Computed values

With r2SCAN+D3(BJ), we obtain for a neutral hafnium vacancy (VHf) (site 1 of 2) in Sn2Hf2S7Se in #156 (36-site supercell, all Δμ = 0 relative to the elemental phases) a formation energy of 7.90 eV.
With HISS, we obtain for a (010)-oriented surface of Zn3PtBa in #36 (slab thickness = 12.0 Å) (remark: doubtful: it includes the strain energy of another functional's geometry) a surface energy of 0.54 J/m2.
With BEEF-vdW, we obtain for a (100)-oriented surface of Sn2GaIn6 in #12 (slab thickness = 18.6 Å) (remark: doubtful) a density of states within about 0.2 eV of the Fermi level of 0.474 states/eV per atom.
Calculations on a rhenium-on-silicon substitution (ReSi) in Pt2Si (diplatinum silicide) in #139 (1 of 8 replaced) with HSEsol yield a density of states within about 0.4 eV of the Fermi level of 0.243 states/eV per atom, a spin polarisation near the Fermi level of 5.57 %, a net spin moment of the cell of 2.15 μB and a largest spin moment on one atom of 1.608 μB.
With DFT-HSE06, we obtain for Na substituting for Cd in AgCdAlTe3 in Cm (1 in 6) a calculated widest gap near the Fermi level of 1.275 eV and a calculated gap between filled and empty levels of 0.000 eV.
Calculations on FeMn3B3C in #6 with DFT (LDA) (remark: doubtful: it includes the strain energy of another functional's geometry) yield a formation energy of -0.24 eV/atom.
Calculations on a neutral platinum vacancy (VPt) in PtRh2LaB in #123 (30-site supercell, all Δμ = 0 relative to the elemental phases) with DFT-HSE06 (remark: doubtful: it includes the strain energy of another functional's geometry) yield a formation energy of 1.55 eV.
Calculations on gamma-H4NI with GLLB-SC (remark: doubtful) yield a hole mass (harmonic mean over directions) of 1.790 m_e.
Calculations on Zn2Rh3Sb in #164 with SCAN+rVV10 yield a calculated band gap of 0.00 eV.
Calculations on a (100)-oriented surface of Ga3P2As in #12 (slab thickness = 11.8 Å) with DFT (LDA) yield an electron affinity of 4.25 eV.
With DFT-PBEsol, we obtain for Ni2CoTi2Si4 in #156 a density of states within about 0.4 eV of the Fermi level of 0.354 states/eV per atom.
Calculations on SnGe3Pb5C in #160 with rVV10 yield a volume of 28.7 Å³/atom.
Calculations on a (110)-oriented surface of InZnZr4 in #12 (slab thickness = 14.5 Å) with DFT-PBEsol yield a surface energy of 1.72 J/m2.
Calculations on In substituting for Sn in SnGe4 in I41/a (1 in 6) with DFT-r2SCAN yield a substitution energy of 0.29 eV.
With HSE06+D3(BJ), we obtain for an antimony-on-phosphorus substitution (SbP) in TiP2O6F2 in #147 (1 of 6 replaced) a calculated widest gap near the Fermi level of 4.790 eV and a calculated gap between filled and empty levels of 4.790 eV.
Calculations on Ca3Ni7Si2 in R-3m with DFT-r2SCAN yield a density of states within about 0.4 eV of the Fermi level of 0.533 states/eV per atom, a shear modulus (Hill average) of 50.84 GPa, a Young's modulus (Hill average) of 131.9 GPa, a Poisson's ratio (Hill average) of 0.297, a longitudinal speed of sound in a polycrystal of 5.623 km/s and a transverse speed of sound in a polycrystal of 3.020 km/s.